| crystal | system | theory | remark | standard Gibbs free energy change at 25 °C [kJ mol⁻¹] |
|---|---|---|---|---|
| aqueous conversion of [Zn(C10H8N2)(H2O)4]²⁺ (octahedral, singlet, ligand bound by 2 ring N) to [Zn(C10H8N2)(H2O)3]²⁺ (trigonal bipyramidal, singlet, ligand bound by 2 ring N) | balanced by liquid water; ligand, in any protonation state: 2,2′-bipyridine | LC-ωPBE-D3(BJ)/SMD//B3LYP-D4 with no outer waters | not checked against measurements | 1.2 |
| aqueous conversion of [Ga(C2H3O2)3(H2O)3] (octahedral, singlet, ligand bound by 3 carboxyl O) to [Ga(C2H3O2)3(H2O)] (octahedral, singlet, ligand bound by 5 carboxyl O) | balanced by liquid water; ligand, in any protonation state: acetate | ωB97M-V/SMD//B3LYP-D4 with no outer waters | not checked against measurements | -2.8 |